Computed values

r2SCAN ΔSCF on r2SCAN+rVV10 geometries gives a surface Ge atom (bonded to 3 Ge, and to F of the adsorbate; 0.5 Å below the adsorbate-free surface's top heavy atom; one of 2 alike) beside the adsorbed product of the step WF5* → WF4* + F* (earlier: WF6 dissociates at its bond to F) on bare Ge(100), with buckled dimers (p(2×2)) (coverage 0.78 per nm²) (remark: its lab check passed, but had no case like this; a 3p hole stands in for the 3d one; the product may have lower forms) an initial-state part of the Ge 3d5/2 shift (relative to the substrate's own line) of 0.08 eV.